calcium ruthenium arsenide (CaRuAs2) (P4/nmm) by r²SCAN -> CIELAB lightness 79, a* -4, yellowness (b*) 11, chroma in the CIE L*a*b* colour space 12
ScAgGa intermetallic (Imm2) by r²SCAN -> CIELAB lightness 76, a* 4, yellowness (b*) 10, chroma in the CIE L*a*b* colour space 10
La6CoRu (R-3) by r²SCAN -> CIELAB lightness 80, a* 1, yellowness (b*) 1, chroma in the CIE L*a*b* colour space 1
ThMgZn intermetallic (P-62m) by r²SCAN -> CIELAB lightness 88, a* 0.00, yellowness (b*) 4, chroma in the CIE L*a*b* colour space 4
strontium manganese scandium oxide (Sr2MnScO6) (Fm-3m) by r²SCAN+U -> CIELAB lightness 40, a* -1, yellowness (b*) -10, chroma in the CIE L*a*b* colour space 10
BaIr2Cu (R3m) by r²SCAN -> CIELAB lightness 72, a* 0.00, yellowness (b*) 0.00, chroma in the CIE L*a*b* colour space 0.00
TiTaMo6 intermetallic (P4/mmm) by r²SCAN -> CIELAB lightness 81, a* 1, yellowness (b*) 0.00, chroma in the CIE L*a*b* colour space 1
La2Pt2SbP (P3m1) by r²SCAN -> CIELAB lightness 70, a* 3, yellowness (b*) 1, chroma in the CIE L*a*b* colour space 3